{"formula": "rhombohedral Ir2Si3S3", "sg": "R-3", "xc": "an optimally tuned hybrid (PBE-based)", "tuned short-range Hartree–Fock exchange fraction [%]": 14.4, "⟨r²⟩ − ⟨r⟩² of the Wannier function used for tuning [Å²]": 1.81}